DFT results

Crystal & Space group & System & Theory & Remark & Result \\
\hline
IrPtAl$_2$ & P4/mmm & - & MACE-MPA-0 (machine-learned potential) & - & lowest optical phonon at the zone centre (negative if imaginary) 56.79 cm⁻¹ \\
Ir2CuZn & P4mm & - & SOGGA & - & calculated band gap 0.0 eV \\
LaZn$_2$Ge$_2$ & C2/m & - & HSE06 & - & calculated band gap 0.0 eV \\
RuCuAl & P-3m1 & - & PBEsol & - & resistivity times mean free path, ρλ (in the basal plane) 10.96 10⁻¹⁶ Ω m²; resistivity times mean free path, ρλ (along c) 9.614 10⁻¹⁶ Ω m²; Poisson's ratio (Hill average) 0.317; longitudinal speed of sound in a polycrystal 6.046 km/s; transverse speed of sound in a polycrystal 3.127 km/s; elastic Debye temperature 446.3 K \\
Si$_7$C & I$\bar{4}$2m & at 10 GPa & HSE06 & - & calculated smallest direct gap 0.875 eV \\
kesterite copper zinc germanium selenide & - & - & HLE17 & - & electron effective mass 0.11 m_e \\
YRhC$_2$ & Amm2 & -1% uniaxial strain along [010] & PET-MAD-S 1.6 (machine-learned potential) & - & lowest optical phonon at the zone centre (negative if imaginary) 168.0 cm⁻¹ \\
Mg$_2$Pd$_3$Sb & P$\bar{3}$m1 & +1.2% biaxial strain in the (0001) plane & PBEsol & doubtful & energy relative to the unstrained cell 3.278 meV/atom \\